First-principles data

When ScPtPdZn [I-4m2] is calculated with r²SCAN, the lattice constant a is 4.133 Å and the lattice constant c is 7.347 Å.
When Cl_S in BeZn2STe2 [P6_3mc] (1 in every 8 substituted) is calculated with GAM (remark: doubtful: the moment doesn't fit the electron count, so bands are partly filled on this k-mesh), the net spin moment of the cell is 0.557 μB and the largest spin moment on one atom is 0.036 μB.
We ran CAM-B3LYP on Ba3SSe2 [P-3m1] and found that its calculated widest gap near the Fermi level is 5.779 eV and its calculated gap between filled and empty levels is 5.779 eV.
When Ta_Mg in güggenite (MgCu2O3) (1 in every 8 substituted) is calculated with r2SCAN+D3(BJ)-ATM, the density of states within about 0.4 eV of the Fermi level is 0.418 states/eV per atom.
When a neutral La vacancy (site 2 of 2) in La3Pt4Ge2 [C2/m] (27-atom cell, from the pure elements) is calculated with BLYP (remark: doubtful: it includes the strain energy of another functional's geometry), the formation energy is 3.06 eV.
When the (11-20) surface plane of CsLiZrF6 [P312] (d_slab = 5.5 Å) is calculated with r²SCAN, the ionization energy is 9.49 eV.
We ran r²SCAN on V_Sr^{0} (next to 1 S and 5 Se) in Sr4SSe3 [P2/c] (simulation box of 32 atoms) (remark: doubtful: the moment doesn't fit the electron count, so bands are partly filled on this k-mesh) and found that its net spin moment of the cell is 1.667 μB and its largest spin moment on one atom is 0.269 μB.
We ran r²SCAN on Sr substituting for Ca in CaB2H8 [P42/m] (1 in 4) and found that its lattice constant a is 6.716 Å, its lattice constant c is 4.438 Å, its mean distance from the doped site to its 20 nearest neighbours is 2.733 Å and its change in volume per atom is 3.352 %.
We ran SevenNet-l3i5 (machine-learned potential) on Pb4Cd3Te2SSe4 [Cm] and found that its highest zone-centre vibration of the computed cell is 206.6 cm⁻¹.
We ran rVV10 on Mo2Se3Te [Pm] and found that its density of states within about 0.4 eV of the Fermi level is 0.341 states/eV per atom.
When the (0001) surface plane of Pt2Au [P-3m1] (d_slab = 20.9 Å) is calculated with PET-OMat-S (machine-learned potential), the surface energy is 1.33 J/m².
We ran r²SCAN on zinc thiogallate [P-42m] and found that its lattice constant a is 5.190 Å and its lattice constant c is 5.384 Å.